Task: estimate the r²SCAN result for FeNiAl₂ (P4/mmm) (remark: doubtful: differences from other cells or methods may come from unequal k-meshes, smearings or other settings).
Answer: lowest Γ-point phonon frequency excluding acoustic modes (imaginary reported as negative) 203.3 cm^-1

Q: What does SevenNet-l3i5 (machine-learned potential) give for Ca₂Ge₃O₈ (C2/m)?
A: The lowest Γ-point phonon frequency excluding acoustic modes (imaginary reported as negative) is 125.6 cm^-1.